First-principles data

| Crystal | Case | Theory | Result |
|---|---|---|---|
| gaseous V(NMe2)3⁺ | doublet, cation of: tris(dimethylamido)vanadium | ωB97X-D3(BJ) | shortest V-N distance (center to ligand) 1.773 Å; longest V-N distance (center to ligand) 1.815 Å; smallest N-V-N angle 111 degrees; largest N-V-N angle 117 degrees |
| gaseous V(NtBu)(NMe2)3 | - | PBE0-D3(BJ) | shortest V-N distance (centre to ligand) 1.630 Å; longest V-N distance (centre to ligand) 1.873 Å; intrinsic atomic orbital charge on the central V 1.23 e; Bader charge on the central V 2.02 e |